Calculated properties

At the r2SCAN+rVV10 level, a neutral oxygen vacancy (next to 1 Hf and 1 Zr) in Hf3ZrO8 (#121) (24 atoms per supercell) shows a calculated widest gap in the density of states around EF of 2.816 eV and a calculated gap between the highest occupied and lowest unoccupied levels of 1.427 eV. According to r2SCAN, the WMoC2 (100) surface (#44) (7.2 Å thin film) has a surface energy σ of 3.78 J/m^2. At the r2SCAN level, Nb6WRh (I4/mmm) shows a density of electronic states g(E) within roughly 0.2 eV on either side of the Fermi level of 0.681 states/eV per atom. According to PET-OMAD-S (machine-learned potential), W2Al3Ge (#38) has a ΔEf of 0.01 eV/atom. According to optB88-vdW, Pd2NiTe6 (#12) has a density of electronic states g(E) within roughly 0.2 eV on either side of the Fermi level of 0.509 states/eV per atom. At the LDA level, CsSrTeF (#129) shows an elastic stiffness constant C44 of 12.71 GPa, a highest phonon frequency at q = 0 for the cell used in the calculation of 251.5 cm-1, a ν_VRH of 0.306, an isotropic aggregate VP of 3.250 km s⁻¹, a polycrystalline shear wave velocity of 1.720 km s⁻¹ and a Debye temperature from elastic constants of 186.9 K. At the PBEsol level, a chromium dopant on an iron site (site 1 of 3) in Fe6Pt3PdNi2 (#123) (16.7% Cr substitution) shows a cell parameter a of 2.626 angstrom, a c lattice constant of 21.79 angstrom, an average bond length at the dopant site (12 nearest neighbors) of 2.578 angstrom and a ΔV/V (per-atom volumes) of -0.339 %. At the PBEsol level, a neutral chromium-on-platinum antisite (next to 4 Hf and 8 Pt) in HfCrPt6 (#123) (32 atoms per supercell) shows a density of electronic states g(E) within roughly 0.4 eV on either side of the Fermi level of 0.841 states/eV per atom, a spin polarization around the Fermi energy of 57.26 %, a total spin magnetic moment of the cell of 16.01 Bohr magnetons and a highest spin magnetic moment among all atomic sites of 3.046 Bohr magnetons. According to PBEsol, a tungsten dopant on a molybdenum site (site 1 of 2) in Ta4NbMo2C7 (#8) (1 in every 6 substituted) has a substitution energy E_sub of 0.13 eV. According to HSE06+D3(BJ), a neutral Zr vacancy in Zr3TaTe8 (R-3m) (24-atom cell, from the pure elements) (remark: doubtful: it includes the strain energy of another functional's geometry) has a formation enthalpy of 5.35 eV. At the SOGGA11 level, a neutral lutetium vacancy in lutetium phosphate (#88) (24 atoms per supercell) (remark: doubtful: the moment doesn't fit the electron count, so bands are partly filled on this k-mesh) shows a total spin magnetic moment of the cell of 2.249 Bohr magnetons and a highest spin magnetic moment among all atomic sites of 0.323 Bohr magnetons. According to GW (G0W0@HSE06), SrMg5Te5Se (Cm) has a calculated energy gap of 2.01 eV.